Calculated properties

At the HSE06-D3(BJ)//r2SCAN+rVV10 with a ωB97M-V cluster correction level, the etch step H2O2(g) → H2O (near the surface, with no covalent bond to it) + O (on the site's own Si and its neighbour Si), with the surface's Si-Si parted (the first reaction of H2O2 near the Si-Si back bond of (*Si)(*SiH)2Si(OH)) on Si(110) with a single hydrogen atom chemisorbed on each first-layer silicon atom (computational cell spanning 1.25 nm² in the surface plane) (remark: not checked against measurements) shows an adsorption energy E_ads before reaction (negative = exothermic) of -0.34 eV and a product energy relative to the separated reactants of -5.42 eV.
According to RPBE//r2SCAN+rVV10, the etch step (*O)2SiF2 + HF(g) → (*O)SiF3 + *OH (HF breaking the Si-O back bond, with a neighbouring group of the surface as the proton's relay; once the site has reacted with 1 HF) on amorphous SiO₂ surface bearing 1.4 free OH groups per square nanometer (Si site with initial bond lengths Si-F 1.58, 1.58 Å and Si-O 1.59, 1.60 Å, breaking the 1.60 Å bond, 1.45 nm² cell) (remark: not checked against measurements; one patch of a glass that a learned potential made; one site of one small amorphous model; the surface is metastable, as it has a lower form) has an adsorption energy E_ads before reaction (negative = exothermic) of -0.20 eV.
At the r2SCAN+rVV10 level, the reaction SiCl2(g) → SiCl2* (addition to dangling bonds; the Si atom bridges the two sites) at the two atoms of one dimer (bare Ge and bare Ge) on 2×1-reconstructed Si(001), otherwise H-terminated (cell cross-section 2.36 nm² parallel to the surface) (remark: not checked against measurements; one of the step's bonds has already formed) shows an E_ads before reaction (negative = bound) of -1.37 eV.